DFT results

* hydroxylated (101) face of α-cristobalite SiO2 with 4.9 OH nm⁻² present as single silanols, band of the Si-O stretch of O bonded to Mo and Si (mixed with the Mo-O stretch of O bonded to Mo and Si; one mode per cell) at the reacting site after the step O-MoCl4* + BEt3 → O-MoEtCl3* + BEt2Cl (earlier: MoCl5 binds at O-H and loses Cl as HCl), 1.6 nm² cell: rev-vdW-DF2 (remark: the product may have lower forms) mean length of the bonds involved in the stretch 1.665 Å
* baddeleyite (zirconia), Cl_O–Mg_Zr pair, charge -2, spin 1/2, on the O site with 3 Zr at a mean 2.09 Å, about C1 symmetry, nucleus: Zr with 6 O at 2.12 to 2.29 Å and 1 Cl at 2.48 Å, with the most spin: r2SCAN on HSE06 geometries (remark: hardly checked against measurements for such a metal; much of the isotropic part may be the PAW potential's error; the isotropic part is numerically unsure by about 3 MHz; the orbital term is left out, and may be large; the isotropic part lacks core polarization; in a test radical the isotropic part was over 25% off the all-electron value) a_iso(⁹¹Zr) 45.6 MHz
* amorphous Ga2O3, O atom (bonded to 3 Ga at 1.89 to 1.92 Å) (the higher in coupling of 2 such), defect-free, quenched sample 8: HSE06 on r2SCAN geometries (remark: such values missed their lab check; a learned potential made the glass) C_Q(¹⁷O) 6.29 MHz
* gallium aluminum phosphide Ga3AlP4 (No. 215), point defect Ge_P, an ordered alloy: r²SCAN Bader charge of the Ge atom in charge state +1 -0.56 e, Bader charge of the Ge atom in charge state 0 -0.67 e, Bader charge of the Ge atom in charge state -1 -0.93 e